{"compound": "rhombohedral Ni2FeSbO6", "space_group": "R3", "method": "r2SCAN+U", "G-modulus [GPa]": 93, "elastic modulus [GPa]": 241}
{"compound": "orthorhombic Cu2As2O7", "space_group": "Fdd2", "method": "r2SCAN+U", "G-modulus [GPa]": 39, "elastic modulus [GPa]": 104}
{"compound": "monoclinic Ru2SiO6", "space_group": "P21", "method": "r²SCAN", "magnetization M [μ_B/atom]": 0.00}
{"compound": "monoclinic CaFeIn3O4", "space_group": "Cm", "method": "r²SCAN", "site magnetic moment (max.) [Bohr magnetons]": 3.03, "absolute spin polarisation at the Fermi level [%]": 30}
{"compound": "triclinic MoAu5P4", "space_group": "P-1", "system": "no spin", "method": "r2SCAN+rVV10", "formation enthalpy [eV atom⁻¹]": -0.05}
{"compound": "YPdRuO5", "space_group": "P21/c", "method": "r²SCAN", "formation enthalpy [eV atom⁻¹]": -1.81}
{"compound": "MgNi2Mn3O8", "space_group": "P2/m", "method": "r2SCAN+U", "magnetization M [μ_B/atom]": 0.07}
{"compound": "triclinic AgCu2PO4", "space_group": "P1", "method": "r2SCAN+rVV10", "magnetization M [μ_B/atom]": 0.01}
{"compound": "MnWN2", "space_group": "R3m", "method": "r²SCAN", "compression modulus [GPa]": 260}
{"compound": "tetragonal Nb3Pd4C3", "space_group": "P4/nmm", "method": "r²SCAN", "magnetization M [μ_B/atom]": 0.00}
{"compound": "trigonal MgCdZnO3", "space_group": "P3m1", "method": "r²SCAN", "magnetization M [μ_B/atom]": 0.00}
{"compound": "ThSn2O4", "space_group": "I4/mmm", "method": "r2SCAN+rVV10", "magnetization M [μ_B/atom]": 0.00}
{"compound": "triclinic AuInHfO5", "space_group": "P1", "method": "r²SCAN", "formation enthalpy [eV atom⁻¹]": -2.02}
{"compound": "rhombohedral MgGeBi2", "space_group": "R3m", "method": "r2SCAN+rVV10", "formation enthalpy [eV atom⁻¹]": -0.02}
{"compound": "MgZnScAlSe5", "space_group": "R3m", "method": "optB86b-vdW", "theoretical density [g/cm^3]": 4.22, "energy relative to competing phases [meV/atom]": 100}
{"compound": "cubic AgInS2", "space_group": "Fd-3m", "method": "r²SCAN", "G-modulus [GPa]": 29, "elastic modulus [GPa]": 77}